Calculated properties

crystal	case	functional	remark	result
a free-standing (101) film of 8 cation layers cut from polar orthorhombic (Pca21) ZrO2	polar axis c, with 3 × (O replaced by NH) on each face per 37 Å² cell	one-shot HSE06 on r2SCAN+rVV10 orbitals and geometries	not checked against measurements; includes the effect of the field from its faces' net charge; the bare film is only metastable; it may have no barrier to the lower form; only metastable	energy per O-to-NH exchange on the clean film by reaction with NH3 and loss of H2O (products minus reactants) 0.873 eV
unsupported 8-cation-layer (101) slab cleaved from ferroelectric o-Hf0.5Zr0.5O2 (Pca21)	1 HCl adsorbed for every 37 Å² of each face, alternately stacked Hf and Zr planes, polar direction parallel to c	LDA on r2SCAN+rVV10 geometries	not checked against measurements; includes the effect of the field from its faces' net charge; the bare film is only metastable; it may have no barrier to the lower form; only metastable	average adsorption energy E_ads per HCl molecule, referenced to the clean slab (negative if favourable) -2.804 eV
unsupported 6-cation-layer (101) slab cleaved from ferroelectric o-HfO2 (Pca21)	Ps along c, 1 × (F⁻ adsorbed on the + face, F replacing O on the − face) per cell of area 36 Å²	HSE06 on r2SCAN+rVV10 geometries	not checked against measurements; the bare film is only metastable	ΔE per added surface charge pair vs. the bare slab (HF consumed, H2O released, ΔE < 0 is favorable) -4.243 eV; Δ(E_vac − E_VBM) relative to the bare film (bulk VBM, mean of the two faces) 0.84 eV